Calculations on the yttrium indium oxide YIn₅O₉ (Cm) with DFT (r2SCAN) yield a mean distance from Y to its 6 nearest neighbours of 2.283 Å and a mean distance from In to its 6 nearest neighbours of 2.236 Å.
Calculations on the thulium platinum antimonide TmPtSb (F4̄3m) with DFT (LDA) yield a density of states within about 0.2 eV of the Fermi level of 5.440 states/eV per atom, a mean Fermi velocity of 0.453 10⁵ m/s, a spin polarisation near the Fermi level of -92.36 % and a largest spin moment on one atom of 1.531 μB.
Calculations on intermetallic ScHfRuIr (Imm2) with DFT (r2SCAN) yield a density of states within about 0.4 eV of the Fermi level of 0.266 states/eV per atom, a shear modulus (Hill average) of 98.77 GPa, a Young's modulus (Hill average) of 253.5 GPa, a Poisson's ratio (Hill average) of 0.283, a longitudinal speed of sound in a polycrystal of 5.048 km/s and a transverse speed of sound in a polycrystal of 2.776 km/s.
With MS-PBEl, we obtain for a (110) slab of strontium magnesium chromium nitride SrMg₂CrN₄ (Pmn2₁) (8.8 Å film) an electron affinity of 0.88 eV.
With DFT (r2SCAN), we obtain for intermetallic AgCu₃Ni₂Sn₂ (R3̄m) a density of states within about 0.2 eV of the Fermi level of 0.346 states/eV per atom.
With DFT (PBEsol), we obtain for Ga₃NAsSb (100) (Imm2) (5.6 Å film) a theoretical band gap of 0.00 eV.
With SOGGA, we obtain for the (10-10) surface of Sr2Ag3In6 (P-62m) (21.9 Å film) (remark: doubtful: it includes the strain energy of another functional's geometry) a surface energy of 0.76 J/m2.
With hybrid DFT (HSE06), we obtain for a (100) slab of ytterbium silver silicide YbAg₂Si₂ (I4/mmm) (6.2 Å film) a theoretical band gap of 0.00 eV.
Calculations on intermetallic NiAuSn₄ (P4/mmm) with DFT (PBEsol) yield a bulk modulus of 84 GPa.
With DFT (r2SCAN), we obtain for iron substituting for copper (site 1 of 6) in intermetallic Co₂NiCu₃ (P3m1) (16.7% Fe) a density of states within about 0.4 eV of the Fermi level of 0.746 states/eV per atom and a largest spin moment on one atom of 2.847 μB.
Calculations on a neutral vacant calcium site in calcium metatantalate (CaTa₂O₆) (C2/m) (36-atom cell, from the pure elements) with r2SCAN+rVV10 yield a formation energy of 12.29 eV.
Calculations on iron substituting for palladium (site 2 of 2) in D022 VPd₃ (1 in 24) with SevenNet-l3i5 (machine-learned potential) yield a substitution energy of 0.62 eV.
Calculations on the (10-10) surface of Ti6SnSb2 (P-62m) (18.6 Å film) with DFT (PBEsol) yield a surface energy of 1.73 J/m2.
With DFT (r2SCAN), we obtain for the (110) surface of Sr2HgGe (Fm-3m) (8.2 Å film) (remark: doubtful) a work function of 3.07 eV.
With rMS-RPBEl, we obtain for Ni substituting for Ti in L12 TiAl3 (Pm-3m) (25% Ni) a density of states within about 0.4 eV of the Fermi level of 0.417 states/eV per atom.
Calculations on Li substituting for Zn (site 2 of 5) in CaYZn10 (Pmmm) (1 in 20) with DFT (r2SCAN) yield a density of states within about 0.4 eV of the Fermi level of 0.304 states/eV per atom.